Computed values

Task: estimate the CAM-B3LYP+SOC result for Y₂Sc₂AlN₅ in No. 160 (uniaxial strain ε = -1% along [1-100]).
Answer: computed Eg^dir 4.940 eV, energy relative to the unstrained structure 1.076 meV/atom and σ_uniaxial (tensile > 0) -2.914 GPa

Task: estimate the mBEEF result for SnSe in P3m1 (remark: doubtful: it includes the strain energy of another functional's geometry).
Answer: formation energy from the elements -0.28 eV atom⁻¹
In experiments on SnSe (Pnma), the formation enthalpy is -86.4 kJ/mol.

Q: What does r2SCAN give for Cd₅S₃Se₂ in No. 119?
A: The lowest ω_opt(Γ) (< 0 if imaginary) is 36.20 cm⁻¹.

Q: What does r²SCAN+D3(BJ) give for In₂Ga₂S₃Se in No. 156 (at p = 3 GPa)?
A: The lowest ω_opt(Γ) (< 0 if imaginary) is 29.73 cm⁻¹.

Q: What does r2SCAN give for LuSc2N in R-3m (remark: doubtful)?
A: The intrinsic resistivity at 300 K is 196.9 micro-ohm cm.

Q: What does SevenNet-0 (machine-learned potential) give for ScAg₃As₂O₈ in No. 12 (at p = 6 GPa)?
A: The lowest ω_opt(Γ) (< 0 if imaginary) is -41.48 cm⁻¹.

Q: What does LDA give for Ba₂CdB₂O₆ in No. 12?
A: The computed band gap is 3.40 eV.

Task: estimate the r2SCAN result for Be₂CuGaSe₄ in No. 121.
Answer: harmonic mean of the directional hole effective masses 0.427 m0

Task: estimate the r2SCAN result for SrPd₂P₄ in No. 139.
Answer: average volume per atom 19.4 Å^3/atom

Q: What does MACE-MPA-0 (machine-learned potential) give for Lu₆As₂PSb₃ in No. 12?
A: The compression modulus is 71 GPa.

Q: What does HSE06+BSE give for H₃SBr in No. 160 (uniaxial strain ε = -1.5% along [1-100])?
A: The electron–hole binding energy of the lowest direct excitonic state is 0.815 eV, the energy of the first bright exciton is 4.979 eV and the refractive index n at 589 nm with electron-hole interaction is 2.190.

Task: estimate the r²SCAN+SOC result for TiMoPt2Al4 in Pmmm.
Answer: density of states N(E) averaged over approximately EF ± 0.2 eV 0.662 states/eV per atom

Q: What does r2SCAN give for Mn₃PtC in No. 115?
A: The total magnetic moment per atom is 0.00 Bohr magnetons per atom.

Task: estimate the PBEsol result for KAlSe₂ in No. 122.
Answer: Γ-point frequency of the computational cell's topmost phonon branch 374.9 cm⁻¹

Q: What does PET-OMat-S (machine-learned potential) give for MoIr2Cu in P4/mmm?
A: The compression modulus is 239 GPa.

Task: estimate the r2SCAN result for BeCu₂SnTe₄ in No. 82.
Answer: a 6.022 Å, c lattice constant 11.94 Å, density ρ 5.869 g/cc, nearest-neighbor distance averaged over all atoms 2.538 Å, minimum distance from Sn to its nearest neighbors 2.795 Å and longest Sn bond length in the first coordination shell 2.795 Å

Task: estimate the r2SCAN result for CaCo₂SiSb in No. 107 (under biaxial strain of +2.4% in the (001) plane, other dimensions fixed).
Answer: lowest ω_opt(Γ) (< 0 if imaginary) 142.1 cm⁻¹

Q: What does PBEsol give for Zr₂PtPdSi₂ in No. 187?
A: The average volume per atom is 16.6 Å^3/atom.

Q: What does HSE06 give for Si₄CGe₃ in No. 156?
A: The formation energy from the elements is 0.32 eV atom⁻¹.

Q: What does PBEsol give for thallium phosphide (TlP) in No. 87 (at p = 1 GPa)?
A: The density ρ is 7.984 g/cc, the nearest-neighbor distance averaged over all atoms is 2.550 Å and the average nearest-neighbor distance at the 9-coordinate Tl site is 3.263 Å.

Task: estimate the HSE06 result for anti-CdI2-type Ti2O in P-3m1 (+3% shear strain between [11-20] and [1-100]).
Answer: computed band gap 0.00 eV

Q: What does PBEsol give for LuAgOS in No. 67?
A: The compression modulus is 93 GPa.

Q: What does PBEsol give for CdZn₃STe₃ in No. 38?
A: The effective mass of electrons is 0.10 m0.

Q: What does PBEsol give for KPdS6Br in P312?
A: The density ρ is 2.995 g/cc, the nearest-neighbor distance averaged over all atoms is 2.494 Å, the a is 5.565 Å, the c lattice constant is 8.633 Å and the average nearest-neighbor distance at the 2-coordinate S site is 2.387 Å.